RPBE//PBE0-D3(BJ) gives the gas-phase reaction Ir(MeCp)(chd) → IrH(chd) + cyclo[C(CH2)CHCHCHCH] (chd: 1,3-cyclohexadiene) (remark: the same calculation in ωB97M-V missed its lab check on main-group barriers; the saddle lies below the separated products; a bond opens before this saddle, over an unknown barrier) a ΔH‡ at 298 K for one step of 171.4 kJ mol⁻¹.
PW6B95-D3(BJ)//ωB97X-D3(BJ) predicts that the vapor-phase conversion of ZrCl4 to Zr(N(CH3)2)Cl3 by ligand exchange with SiH3N(CH3)2 (byproduct SiH3Cl) (remark: not checked against measurements) has an enthalpy barrier at 298 K with respect to the free reactants on the singlet potential energy surface of 19.4 kJ mol⁻¹.
rev-vdW-DF2//PBE0-D3(BJ) gives the gas-phase reaction SiH2Cl2 → SiCl2 + H2 (remark: the same calculation in ωB97M-V missed its lab check on main-group barriers) a ΔH‡ at 298 K for one step of 271.9 kJ mol⁻¹.
CCSD(T)//PBE0-D3(BJ) predicts that the gas-phase reaction SbH2(iBu) → SbH3 + Me2C=CH2 (remark: not checked against measurements) has an enthalpy of activation, ΔH‡, at T = 298 K for one step of 231.1 kJ mol⁻¹.
ωB97M(2)//PBE0-D3(BJ) gives the gas-phase reaction BiH2(iBu) → BiH3 + Me2C=CH2 (remark: not checked against measurements; a lower saddle may have been missed) an enthalpy of activation, ΔH‡, at T = 298 K for one step of 223.9 kJ mol⁻¹.
ωB97M-V//PBE0-D3(BJ) predicts that the gas-phase reaction Sc(OEt)3 → Sc(OH)(OEt)2 + C2H4 (remark: not checked against measurements) has an enthalpy of activation, ΔH‡, at T = 298 K for one step of 276.7 kJ mol⁻¹, a single-step Gibbs free energy barrier at 298 K and 1 bar of 277 kJ mol⁻¹, a single-step Gibbs free energy barrier at 500 K and 1 bar of 277 kJ mol⁻¹ and a single-step Gibbs free energy barrier at 700 K and 1 bar of 276 kJ mol⁻¹.
PBE0-D3(BJ) gives the gas-phase reaction Zr(OiPr)4 + HF → ZrF(OiPr)3 + iPrOH (remark: not checked against measurements; the reactants first form a complex; the barrier from the reactants' complex may be much higher) an enthalpy of activation at 298 K (one step, relative to separated reactants) of -46.3 kJ mol⁻¹ and an activation entropy at 298 K and 1 bar for a single step, relative to separated reactants of -167 J/(mol K).
ωB97M(2)//PBE0-D3(BJ) predicts that the gas-phase reaction Pb(NEt2)2 → Pb(NHEt)(NEt2) + C2H4 (remark: not checked against measurements) has an enthalpy of activation, ΔH‡, at T = 298 K for one step of 239.3 kJ mol⁻¹.
r²SCAN-D4//ωB97X-D3(BJ) predicts that the gas-phase protolysis Si(CH3)3(N(CH3)2) + HI → SiI(CH3)2(N(CH3)2) + CH4 (remark: the same calculation in ωB97M-V missed its lab check on activation energies) has an enthalpy barrier at 298 K with respect to the free reactants on the singlet potential energy surface of 88.6 kJ mol⁻¹.
r²SCAN-D4//ωB97X-D3(BJ) gives the gas-phase reaction CoCp(CO)2 + C6H5OH → Co(OC6H5)(CO)2 + CpH (second reactant: a molecular model of a phenolic hydroxyl; surface modeled: an oxidised carbon mask, or a resist) (remark: not checked against measurements; the saddle lies below the separated products; part of the path wasn't followed, so the barrier may be higher) an enthalpy barrier at 298 K with respect to the free reactants on the singlet potential energy surface of 128.5 kJ mol⁻¹.
ωB97M-V//PBE0-D3(BJ) predicts that the gas-phase reaction Hf(NHtBu)(OMe)3 → Hf(NH2)(OMe)3 + Me2C=CH2 (remark: not checked against measurements) has an enthalpy of activation, ΔH‡, at T = 298 K for one step of 289.7 kJ mol⁻¹, a single-step Gibbs free energy barrier at 298 K and 1 bar of 289 kJ mol⁻¹, a single-step Gibbs free energy barrier at 500 K and 1 bar of 288 kJ mol⁻¹ and a single-step Gibbs free energy barrier at 700 K and 1 bar of 287 kJ mol⁻¹.
PBE0-D3(BJ) gives the gas-phase reaction Co(EtCp)2 + HF → Co(EtCp)F + EtCpH (remark: not checked against measurements; a ground state's spin is unsure; the products need a change of spin; the barrier from the reactants' complex may be much higher) an enthalpy of activation at 298 K (one step, relative to separated reactants) of 72.9 kJ mol⁻¹ and an activation entropy at 298 K and 1 bar for a single step, relative to separated reactants of -131 J/(mol K).
ωB97M-V//ωB97X-D3(BJ) gives the gas-phase reaction MoO2Br2 + B(OH)(OSiH3)2 → MoO(OB(OSiH3)2)(OH)Br2 (second reactant: a molecular model of boron's hydroxyl; surface modeled: silica) (remark: not checked against measurements; part of the path wasn't followed, so the barrier may be higher) an enthalpy barrier at 298 K with respect to the free reactants on the singlet potential energy surface of 84.7 kJ mol⁻¹.
r²SCAN-D4//ωB97X-D3(BJ) predicts that the reaction Nb(CH3O)5(g) + Si2H6(g) → Nb(CH3O)4(SiH3)(g) + SiH3OCH3(g) (remark: not checked against measurements) has an enthalpy barrier at 298 K with respect to the free reactants on the singlet potential energy surface of 74.2 kJ mol⁻¹.
PW6B95-D3(BJ)//ωB97X-D3(BJ) predicts that the gas-phase reaction Hf(CH3O)(MeCp)2(CH3) + Si(NH2)4 → Hf(NHSi(NH2)3)(CH3O)(MeCp)2 + CH4 (second reactant: a molecular model of an amino group; surface modeled: silicon nitride) (remark: not checked against measurements) has an enthalpy barrier at 298 K with respect to the free reactants on the singlet potential energy surface of 67.4 kJ mol⁻¹.
r²SCAN-D4//PBE0-D3(BJ) predicts that the gas-phase reaction SiMe3(NHSiMe3) + HF → SiMe2F(NHSiMe3) + CH4 (remark: not checked against measurements; the barrier from the reactants' complex may be much higher) has an enthalpy of activation at 298 K (one step, relative to separated reactants) of 103.7 kJ mol⁻¹.